{"compound": "Mg3Zn2In", "space_group": "P4/mmm", "method": "PBEsol", "density of states within about 0.2 eV of the Fermi level [states/eV per atom]": 0.338}
{"compound": "HfTaAu", "space_group": "P4/nmm", "system": "(100) surface, 6.9 Å film", "method": "r2SCAN+SOC", "remark": "doubtful: it includes the strain energy of another functional's geometry", "surface energy [J/m²]": 2.38}
{"compound": "rock-salt potassium chloride", "space_group": "#225", "system": "point defect O_Cl, O doping level: 6.25%", "method": "r2SCAN", "calculated widest gap near the Fermi level [eV]": 4.345, "calculated gap between filled and empty levels [eV]": 0.000, "measured": "undoped KCl (NaCl type, Fm-3m): band gap 8.5 eV"}
{"compound": "SrIrSi(100) surface", "space_group": "#129", "system": "d_slab = 10.2 Å", "method": "HSE06", "calculated band gap [eV]": 0.00}
{"compound": "Fr3IrF6", "space_group": "#225", "system": "point defect V_Fr⁰ (12-fold site), supercell size: 40 atoms", "method": "r2SCAN", "mean outward shift of the defect site's first shell of neighbours [Å]": 0.285, "largest shift of a host atom [Å]": 0.312}
{"compound": "PtAu3", "space_group": "#25", "method": "HISS", "density of states within about 0.4 eV of the Fermi level [states/eV per atom]": 0.290}
{"compound": "Zr2N2O(100) surface", "space_group": "#139", "system": "d_slab = 12.0 Å", "method": "r2SCAN", "calculated band gap [eV]": 2.39}
{"compound": "Sc3PtAu2In3", "space_group": "#157", "system": "point defect Ni_Au, 1/6 substitution", "method": "HSE06", "substitution energy [eV]": 0.88}